Computed values

We ran PBE on β-Si3N4 (biaxially strained by -1% in the (0001) plane) and found that its lattice constant a is 7.584 Å, its lattice constant c is 2.938 Å, its density is 3.184 g/cm³, its mean distance to the nearest neighbour is 1.732 Å, its shortest distance from Si to its first shell of neighbours is 1.729 Å and its longest distance from Si to its first shell of neighbours is 1.743 Å. In the lab, unstrained Si3N4 (β, P63/m) shows a = 7.59, c = 2.92 Å (powder, X-ray and electron diffraction) and a density of 3.1 g/cm³ (ceramic, hot-pressed).